Computed values

According to r2SCAN meta-GGA, ZnScRhO4 (Imma) has a mean phonon frequency (Zn) of 181 cm-1, a mean phonon frequency (Sc) of 277 cm-1, a mean phonon frequency (Rh) of 244 cm-1 and a mean phonon frequency (O) of 469 cm-1.
According to r2SCAN+rVV10 and r2SCAN, ZrSiTe4 (Cmc21, orthorhombic) has a strongest infrared line of 259 cm-1, a strongest infrared line's intensity of 330 km/mol, a total infrared intensity of 964 km/mol and a highest polar longitudinal frequency of 351 cm-1.
At the r2SCAN + spin-orbit coupling level, p-type transport in Zn2SeS (R3m, rhombohedral) shows a Seebeck coefficient at 900 K (doping 1e+18 per cm³) of 659 μV/K, a Seebeck coefficient at 900 K (doping 1e+19 per cm³) of 462 μV/K, a Seebeck coefficient at 900 K (doping 1e+20 per cm³) of 276 μV/K and a Seebeck coefficient at 900 K (doping 1e+21 per cm³) of 130 μV/K.
At the r2SCAN meta-GGA level, Er4Na5Si4O16F (I-4, tetragonal) shows a highest phonon frequency of 1044 cm-1, a highest longitudinal phonon frequency at gamma of 1041 cm-1, a mean phonon frequency of 392 cm-1, a Debye temperature of the mean phonon frequency of 751 K, a widest phonon gap of 286 cm-1 and a zero point energy of 72.8 meV/atom.
According to HSE06 + spin-orbit coupling, Bi2GeTe4 (R-3m, rhombohedral) has a undoped carriers of each sign (300 K) of 3.6e+17 per cm³, a undoped carriers of each sign (600 K) of 5e+18 per cm³ and a undoped carriers of each sign (900 K) of 2e+19 per cm³.
At the r2SCAN+rVV10 and HSE06 level, GdBa2Cl7 (P21/c, monoclinic) shows a highest polar longitudinal frequency of 265 cm-1.
According to r2SCAN meta-GGA, W2Gd2O9 (P-1, triclinic) (T = 600 K) has a median free path (heat carriers) of 9.6 nm, a median speed (heat carriers) of 2.4 km/s and a median lifetime (heat carriers) of 3.5 ps.
According to r2SCAN meta-GGA, MoZnMg2N4 (I-42m, tetragonal) has a strongest infrared line of 690 cm-1, a strongest infrared line's intensity of 4453 km/mol, a total infrared intensity of 8846 km/mol and a highest polar longitudinal frequency of 835 cm-1.
At the PBEsol + spin-orbit coupling level, Ru3Ta (P-6m2, hexagonal) shows a plasma energy (a) of 6.8 eV and a plasma energy (c) of 4.2 eV.
At the r2SCAN meta-GGA level, Ni4TbSi (Cmmm, orthorhombic) shows a rms displacement at 298 K (Si, a) of 0.079 Å, a rms displacement at 298 K (Si, b) of 0.066 Å and a rms displacement at 298 K (Si, c) of 0.064 Å.
According to r2SCAN+rVV10, BaMg2Sb2 (P-3m1) has a mean phonon frequency (Ba) of 82 cm-1, a mean phonon frequency (Mg) of 208 cm-1 and a mean phonon frequency (Sb) of 104 cm-1.
According to HSE06 + spin-orbit coupling, electron transport in GaMgAgF6 (P-31c, trigonal) has a Seebeck coefficient at 300 K (doping 1e+18 per cm³) of -412 μV/K, a Seebeck coefficient at 300 K (doping 1e+19 per cm³) of -219 μV/K and a Seebeck coefficient at 300 K (doping 1e+20 per cm³) of -70 μV/K.
At the r2SCAN meta-GGA level, WGaInO6 (P-31c, trigonal) (T = 600 K) shows a cubic forces at classical thermal displacements percent of harmonic of 21, a four phonon percent of heat carrying phonons scattering of 8 and a tunnelling percent of conductivity of 21.
At the r2SCAN meta-GGA level, Ge(PO4)F (Pnma) shows a rms displacement at 298 K (Ge, a) of 0.059 Å, a rms displacement at 298 K (Ge, b) of 0.057 Å, a rms displacement at 298 K (Ge, c) of 0.066 Å, a rms displacement at 298 K (P, a) of 0.066 Å, a rms displacement at 298 K (P, b) of 0.054 Å and a rms displacement at 298 K (P, c) of 0.060 Å.
At the HSE06 + spin-orbit coupling level, p-type transport in InSb2S4Cl (C2/m, monoclinic) shows a Seebeck coefficient at 900 K (doping 1e+18 per cm³) of 753 μV/K, a Seebeck coefficient at 900 K (doping 1e+19 per cm³) of 554 μV/K, a Seebeck coefficient at 900 K (doping 1e+20 per cm³) of 359 μV/K and a Seebeck coefficient at 900 K (doping 1e+21 per cm³) of 180 μV/K.
According to r2SCAN meta-GGA, sodium hexafluorotitanate (P321, trigonal) has a mean phonon frequency (Na) of 193 cm-1, a mean phonon frequency (Ti) of 363 cm-1 and a mean phonon frequency (F) of 289 cm-1.